formula & space group & method & density [g/cm³] & energy above competing phases [meV/atom] & cohesive energy [eV/atom] & states at Fermi level [per eV per atom] \\
\hline
Sc6Al2N & Fm-3m, No. 225 & r²SCAN & 3.22 & 50 & 4.76 & 0.90 \\